Calculated properties

trigonal Al6PAs2Sb3 (P3m1), +2.25% biaxial strain parallel to (0001) | DFT (LDA) | lowest q = 0 optical phonon frequency ν_opt (minus sign if imaginary) 36.97 1/cm
wurtzite SiGe | GFN1-xTB (tight binding) | lowest q = 0 optical phonon frequency ν_opt (minus sign if imaginary) 62.10 1/cm
orthorhombic ScSbSe3 (Pnma) | PET-OMat-S+D3(BJ) (machine-learned potential) | lowest q = 0 optical phonon frequency ν_opt (minus sign if imaginary) 35.03 1/cm
hexagonal Na3LiS4 (P-6m2), uniaxial strain ∥ [0001]: -3% | DFT (PBEsol) | lowest q = 0 optical phonon frequency ν_opt (minus sign if imaginary) -69.71 1/cm
orthorhombic InCuOTe (Pmm2) | DFT (PBE) | lowest q = 0 optical phonon frequency ν_opt (minus sign if imaginary) 24.35 1/cm
tetragonal Ca2GaSbO6 (P4/mmm) | MACE-MPA-0 (machine-learned potential) | lowest q = 0 optical phonon frequency ν_opt (minus sign if imaginary) -40.04 1/cm
beta-cristobalite silica (Fd-3m), uniaxial strain ∥ [111]: -1.2% | PET-OMAD-S+D3(BJ) (machine-learned potential) | lowest q = 0 optical phonon frequency ν_opt (minus sign if imaginary) -111.1 1/cm
CsCl-type TiRu, uniaxial strain ∥ [110]: +1.2% | DFT (PBE) | lowest q = 0 optical phonon frequency ν_opt (minus sign if imaginary) 212.8 1/cm
rhombohedral TlInP2 (R3m), -1% biaxial strain parallel to (11-20) | DFT (PBE) | lowest q = 0 optical phonon frequency ν_opt (minus sign if imaginary) 41.85 1/cm
cubic aluminum nitride (Fm-3m), under biaxial strain of +1.6% in the (111) plane, other dimensions fixed | DFT (r2SCAN) | lowest q = 0 optical phonon frequency ν_opt (minus sign if imaginary) 431.5 1/cm
Cd2SeTe (R3m) | DFT (PBE) | lowest q = 0 optical phonon frequency ν_opt (minus sign if imaginary) 32.04 1/cm
orthorhombic Si2ZrO6 (Immm) | DFT (PBEsol) | lowest q = 0 optical phonon frequency ν_opt (minus sign if imaginary) -359.5 1/cm | average high-frequency dielectric constant 4.994 | directionally averaged long-wavelength refractive index 2.235
monoclinic Hg3S2Se (C2) | MACE-MPA-0+D3(BJ) (machine-learned potential) | lowest q = 0 optical phonon frequency ν_opt (minus sign if imaginary) 30.62 1/cm
tetragonal MgTaNbO6 (P-421m), uniaxial strain ∥ [001]: -1.6% | DFT (r2SCAN) | lowest q = 0 optical phonon frequency ν_opt (minus sign if imaginary) -60.46 1/cm | average high-frequency dielectric constant 5.011 | directionally averaged long-wavelength refractive index 2.239 | signed birefringence (n_ε − n_ω) 0.094
hexagonal CoCu (P-6m2) | PET-OMat-S (machine-learned potential) | lowest q = 0 optical phonon frequency ν_opt (minus sign if imaginary) 110.8 1/cm
tetragonal lead tetrafluoride (I4/mmm) | PBE+D3(BJ) | lowest q = 0 optical phonon frequency ν_opt (minus sign if imaginary) 109.8 1/cm | average high-frequency dielectric constant 2.977 | directionally averaged long-wavelength refractive index 1.726